Calculations on a sheet of NbWTe4 (Cm) (3 layers) with LDA yield a work function Φ of 5.21 eV.